Simulation summary

- Fe-on-Ga substitutional defect near the amorphous Al2O3/amorphous InGa3Zn2O8 heterointerface, layer: amorphous InGa3Zn2O8, distance from interface 1: 0.4 Å, bonded atoms: 4 O: r2SCAN (remark: one site in one model; one charge is only metastable; the glass itself may hold the carrier) trap energy E_T − E_V for the 0/-1 transition, with respect to the a-InGa3Zn2O8 valence band 2.53 eV
- substitutional nitrogen (N_O) with additional hydrogen near the a-HfO2/a-InGa3Zn2O8 heterointerface, depth in a-InGa3Zn2O8 = 0.6 Å, relative to interface 1: HISS (remark: one site in one model; the glass itself may hold the carrier; the passivant doesn't stay bonded at the defect; includes a wider rearrangement of the stack; the same calculation in HSE06 missed its lab check) trap energy E_T − E_V for the +5/+4 transition, with respect to the a-InGa3Zn2O8 valence band 2.88 eV, trap energy E_T − E_V for the +5/0 transition, with respect to the a-InGa3Zn2O8 valence band 2.92 eV, trap energy E_T − E_V for the +4/0 transition, with respect to the a-InGa3Zn2O8 valence band 2.93 eV